Computed values

crystal  system  theory  remark  result
amorphous InGaZnO4  O atom (bonded to 1 In and 2 Ga; 3.37 Å from the defect) at interstitial H (charge -1; as a hydroxyl; nearest metals Zn at 2.2 Å, Ga at 2.2 Å, Ga at 2.6 Å, Zn at 2.8 Å and In at 3.1 Å)  LAK on r2SCAN geometries  such values missed their lab check; a learned potential made the glass; metals trap two of the electrons, and in HSE06 such forms are almost never as stable as charge +1; includes a lasting rearrangement of the glass  quadrupole coupling C_Q of ¹⁷O 4.45 MHz
amorphous In-Ga-Zn oxide (In:Ga:Zn = 1:3:2)  O atom (bonded to 2 Ga and 2 Zn; 2.67 Å from the defect) at an O vacancy holding one H (charge +1; as H on metal; the missing O was bonded to 3 Ga and 1 Zn; nearest metals Ga at 1.8 Å, Ga at 2.2 Å, Ga at 2.3 Å, Zn at 2.3 Å and Ga at 2.9 Å)  LAK on r2SCAN geometries  such values missed their lab check; a learned potential made the glass  quadrupole coupling C_Q of ¹⁷O 2.69 MHz
In-Zn-O in the amorphous phase (In:Zn at. ratio 2:1)  O atom (bonded to 4 In; 3.21 Å from the defect) at an O vacancy (charge 0; the missing O was bonded to 3 In; nearest metals In at 1.7 Å, In at 1.8 Å, In at 2.8 Å, In at 3.3 Å and In at 3.7 Å)  LAK on r2SCAN geometries  such values missed their lab check; a learned potential made the glass; the sign means little, as η is near 1  quadrupole coupling C_Q of ¹⁷O 1.87 MHz
amorphous In-Ga-Zn oxide (In:Ga:Zn = 3:1:2)  O atom (bonded to 2 In and 1 Ga at 1.85 to 2.07 Å), defect-free, quenched sample 1  r2SCAN with semicore states  such values missed their lab check; a learned potential made the glass  quadrupole coupling C_Q of ¹⁷O 3.10 MHz
In-Zn-O in the amorphous phase (In:Zn at. ratio 1:3)  O atom (bonded to 2 In and 2 Zn at 1.95 to 2.16 Å), no defects, quench #4  LAK on r2SCAN geometries  such values missed their lab check; a learned potential made the glass  quadrupole coupling C_Q of ¹⁷O 2.95 MHz
Ga-Zn-O in the amorphous phase (Ga:Zn at. ratio 1:5)  O atom (bonded to 1 Ga and 3 Zn; 2.80 Å from the defect) at interstitial H (charge -1; as a hydroxyl; nearest metals Zn at 2.3 Å, Zn at 2.4 Å, Ga at 2.5 Å, Zn at 2.5 Å and Zn at 2.6 Å)  HSE06 on r2SCAN geometries  such values missed their lab check; a learned potential made the glass; it may ionize in a larger cell; metals trap two of the electrons, and in HSE06 such forms are almost never as stable as charge +1; includes a lasting rearrangement of the glass  quadrupole coupling C_Q of ¹⁷O -1.92 MHz
amorphous In-Ga-Zn oxide (In:Ga:Zn = 1:2:1)  O atom (bonded to 2 In and 1 Ga; 3.76 Å from the defect) at an O vacancy (charge +2; the missing O was bonded to 1 In and 2 Ga; nearest metals In at 1.8 Å, Ga at 2.1 Å, Ga at 2.9 Å, Zn at 3.2 Å and Ga at 3.3 Å)  HSE06 on r2SCAN geometries  such values missed their lab check; a learned potential made the glass  quadrupole coupling C_Q of ¹⁷O 6.81 MHz
amorphous indium gallium zinc oxide with an atomic ratio of In:Ga:Zn = 2:1:2  O atom (bonded to 2 In and 1 Zn; 2.98 Å from the defect) at interstitial H (charge -1; as a hydroxyl; nearest metals Zn at 2.3 Å, Ga at 2.5 Å, Ga at 2.5 Å, Zn at 2.6 Å and Zn at 2.8 Å)  LAK on r2SCAN geometries  such values missed their lab check; a learned potential made the glass; metals trap two of the electrons, and in HSE06 such forms are almost never as stable as charge +1  quadrupole coupling C_Q of ¹⁷O 3.68 MHz
amorphous indium gallium zinc oxide with an atomic ratio of In:Ga:Zn = 1:3:6  O atom (neighbours Zn at 1.92 Å (which has 4 O), Zn at 2.00 Å (5 O), In at 2.02 Å (4 O); 2.41 Å from the defect) at an O vacancy holding one H (charge -1; as H on metal; the missing O was bonded to 1 Ga and 2 Zn; nearest metals Ga at 1.5 Å, Zn at 1.7 Å, Zn at 1.8 Å, Zn at 2.7 Å and Ga at 3.3 Å)  HSE06 on r2SCAN geometries  such values missed their lab check; a learned potential made the glass; metals trap two of the electrons, and in HSE06 such forms are almost never as stable as charge +1  quadrupole coupling C_Q of ¹⁷O -5.21 MHz; field-gradient asymmetry η 0.73
amorphous In-Ga-Zn oxide (In:Ga:Zn = 5:1:6)  O atom (bonded to 3 In and 1 Zn at 1.99 to 2.26 Å), defect-free, quenched sample 2  r2SCAN with semicore states  such values missed their lab check; a learned potential made the glass  quadrupole coupling C_Q of ¹⁷O 3.23 MHz